Calculated properties

Crystal & Symmetry & Method & Debye temperature (elastic) [K] \\
\hline
rhombohedral Zr$_{2}$CO & R$\bar{3}$m & HSE & 595.1 \\
tetragonal Cu$_{2}$InBSe$_{4}$ & I$\bar{4}$ & GGA-PBEsol & 284.2 \\
orthorhombic In$_{5}$P$_{3}$S$_{3}$ & Pmm2 & GGA-PBEsol & 213.8 \\
trigonal TlScCdF$_{6}$ & P312 & GGA-PBEsol & 188.9 \\
orthorhombic AgInSTe & I2$_{1}$2$_{1}$2$_{1}$ & GGA-PBEsol & 175.6 \\
triclinic SrAg$_{2}$GeS$_{3}$Se & P1 & r²SCAN & 216.9 \\
monoclinic InGa$_{2}$Al$_{2}$As$_{5}$ & Cm & PET-OMat-S (machine-learned potential) & 313.6 \\
Rb3GaP2O8 & C2/m & GGA-PBEsol & 387.3 \\
rhombohedral ordered Cd$_{0.2}$Zn$_{0.8}$Te & R3m & GGA-PBEsol & 207.7 \\
rhombohedral AlGeS$_{2}$ & R$\bar{3}$m & GGA-PBEsol & 355.0 \\
PtPd2Cd & P4/mmm & DFT-LDA & 257.5 \\
orthorhombic MoNi$_{5}$ & Cmmm & GGA-PBEsol & 495.6 \\
LiSrAs & P4/nmm & DFT-LDA & 330.4 \\
hexagonal ZrLiSi & P$\bar{6}$m2 & GGA-PBEsol & 542.8 \\
NaCa2SbO & P4/mmm & GGA-PBEsol & 408.3 \\
orthorhombic In$_{3}$AlAs$_{2}$Sb$_{2}$ & Fmm2 & PET-OMAD-S (machine-learned potential) & 221.5 \\
tetragonal LaTaNbRu$_{3}$ & I4/mmm & PET-OMat-S (machine-learned potential) & 283.6 \\
tetragonal LaAgF$_{4}$ & P4/mmm & GGA-PBEsol & 261.5 \\
monoclinic In$_{3}$Ga$_{3}$P$_{5}$Bi & Cm & GGA-PBEsol & 289.3 \\
InGa3Al2N6 & Cm & PET-OMAD-S (machine-learned potential) & 588.4 \\
orthorhombic V$_{5}$Pt & Cmmm & GGA-PBEsol & 414.2 \\
ScIn2AlN4 & Cmmm & DFT-LDA & 637.1 \\
tetragonal Pt$_{2}$CdCu & P4mm & GGA-PBEsol & 266.1 \\
tetragonal Al$_{4}$NPAs$_{2}$ & P$\bar{4}$2m & HSE & 511.4 \\
orthorhombic In$_{2}$GaAl$_{2}$N$_{5}$ & Imm2 & PET-MAD-S 1.6+D3(BJ) (machine-learned potential) & 577.6 \\
orthorhombic Ti$_{5}$W$_{3}$ & Cmmm & GGA-PBEsol & 274.1 \\
rhombohedral HfTiNS & R3m & GGA-PBEsol & 530.1 \\
tetragonal MoPd$_{3}$ & I4/mmm & r²SCAN & 386.5 \\
orthorhombic TaW$_{3}$Si$_{8}$ & Pmmm & GGA-PBEsol & 587.4 \\
orthorhombic TiNb$_{2}$WP$_{4}$ & Pmm2 & GGA-PBEsol & 532.7 \\
LuSb₂O₄Cl & P4/mmm, #123 & GGA-PBEsol & 350.4 \\
Sr2Ag & Pnnm & HISS & 135.2 \\